Calculated properties

In2GaAlAs3P [Cm] by r²SCAN+D3(BJ) (remark: doubtful: it includes the strain energy of another functional's geometry) => energy relative to the composition-weighted average of In2GaAlAs4 and In2GaAlP4 in their Cm forms 5.035 meV atom⁻¹